Simulation summary

We ran rev-vdW-DF2 on the Ru(CH3C(O)CHC(CH2)O) adsorbate on the Ru(10-11) slab and found that its length of the Ru–O bond in the adsorbed state is 1.97 Å.